Simulation summary

r²SCAN-D4/SMD//B3LYP-D4 run on Si-H bond breaking by aqueous HF2⁻ etchant on silicon (Si(SiH3)3-H cluster model), no added explicit water, 1 mol L⁻¹ etchant, associative reaction path (remark: this method missed its lab check; with so few waters the separated reactants lie too high, so the etchant seems too reactive) finished: Gibbs free energy of association of the separated reactants into the reactant complex at 25 °C = 23.7 kJ mol⁻¹, Gibbs free energy of the first transition state (Si-F bond formation) relative to the separated reactants at 25 °C = 77.3 kJ mol⁻¹, relative Gibbs energy of the intermediate adduct (25 °C, separated reactants taken as zero) = 47.6 kJ mol⁻¹, G(TS2) − G(separated reactants) for the Si–H bond-breaking and H-transfer step at 25 °C = 65.1 kJ mol⁻¹, Gibbs energy ΔG of the post-reactive complex relative to the reactants at infinite separation (25 °C) = -41.6 kJ mol⁻¹
r²SCAN ΔSCF run on diamond cubic Si (space group Fd-3m), In on Si's site next to interstitial Ni, charge +1, atom: Si with 1 Ni at 2.32 Å, 3 Si at 2.33 to 2.36 Å and 1 In at 2.73 Å, 2.3 Å from the defect (remark: such values missed their lab check; one k-point can split like atoms by about 0.3 eV; the frozen core may make Si's shifts 10 to 20% too large; less sure, as charge may have moved towards the hole) finished: ΔBE(Si 2p) vs. defect-free bulk = 0.12 eV, core-hole screening component of the silicon 2p XPS chemical shift vs. the defect-free crystal = -0.25 eV
LAK on r²SCAN geometries run on non-crystalline In–Ga–Zn oxide with [In]:[Ga]:[Zn] = 1:1:2, Ga atom (bonded to 4 O at 1.82 to 1.87 Å), defect-free, melt-quenched sample 7 (remark: such values missed their lab check; a learned potential made the glass) finished: ⁷¹Ga NMR quadrupolar coupling parameter C_Q = -7.0 MHz
r²SCAN+rVV10 run on a Ge dangling bond (backed by two O and one Ge) near the interface of GeO2 on Ge(001) (model 2), 1.1 Å into the amorphous GeO2 from interface 1, total charge 0, reaction: Ge-H + H2O → Ge-OH + H2 (remark: one path at one site in one model; an end point may not be fully relaxed; not checked against measurements) finished: IS energy vs. isolated neutral passivated site + H2O(g) = -0.40 eV, transition state (TS) energy with the non-interacting neutral passivated defect and H2O gas molecule as the reference = 1.20 eV, final-state energy EFS measured from the neutral passivated site and gas-phase H2O at infinite separation = -0.07 eV
r²SCAN+rVV10 run on fluorinated monoclinic HfO2(001), with 7.6 bridging F per nm², C atom (bonded to 2 H and C, and to Hf of the surface) of intact adsorbed C2H4, coverage 0.95 per nm² (remark: one of several forms of this termination; the surface is metastable, as it has a lower form) finished: shortest C–H bond length = 1.08 angstrom, maximum C–H bond length = 1.09 angstrom, d(C–C) = 1.33 angstrom, distance from adsorbate C to the bonded surface Hf atom = 2.90 angstrom, vertical position with respect to the top non-H surface atom prior to adsorption = 1.4 angstrom
HSE06 on r²SCAN geometries run on non-crystalline In–Ga–Zn oxide with [In]:[Ga]:[Zn] = 2:1:2, Ga atom (bonded to 4 O; to 5 O without the defect; 2.32 Å from the defect) at an O vacancy holding one H (charge +1; as H on metal; the missing O was bonded to 1 Ga and 3 Zn; nearest metals Zn at 2.0 Å, Zn at 2.2 Å, Ga at 2.3 Å, Zn at 2.7 Å and Zn at 3.3 Å) (remark: such values missed their lab check; a learned potential made the glass) finished: ⁷¹Ga NMR quadrupolar coupling parameter C_Q = 36.2 MHz
PBEsol on HSE06 geometries run on 4H-silicon carbide, P(Si)-P(C) associate, 4H polytype, charge +1, spin 1/2, on the hexagonal site of C and the quasi-cubic site of Si, about Cs symmetry, nucleus: Si with 4 C at 1.88 to 1.90 Å, 2.78 Å from the atom with the most spin (remark: this charge is never the stable one; rough, as it's sensitive to the k-mesh; the isotropic part lacks core polarization) finished: Fermi-contact hyperfine coupling a for silicon-29 = -0.86 MHz, axial component b of the ²⁹Si hyperfine tensor (A∥ = a + 2b) = -1.46 MHz
LC-ωPBE-D3(BJ)/SMD//B3LYP-D4 run on oxidation of the Ge-Ge bond in the GeH(SiH3)2-GeH3 cluster (a model for SiGe) by CH3C(O)OOH in aqueous medium, single-step oxidation in 1 M etchant, 3 extra water molecules treated explicitly (remark: this method missed its lab check) finished: GTS − G_reactants (separated reactants) for making 2 Ge-O bonds, breaking Ge-Ge and O-O and transferring H, at 25 °C = 178.6 kJ mol⁻¹